Simulation summary

ωB97X-D3(BJ) predicts that gaseous Mn(OH)(CO)3⁻ (doublet, anion of: tricarbonyl(hydroxo)manganese) has a center–ligand internuclear distance R(Mn–O) of 1.863 Å, a distance from the Mn centre to the nearest ligand C atom of 1.772 Å, a maximum Mn–C distance (central atom to ligand) of 1.799 Å, a smallest C–Mn–C bond angle of 88 °, a maximum C-Mn-C angle of 99 ° and a minimum C-Mn-O angle of 116 °.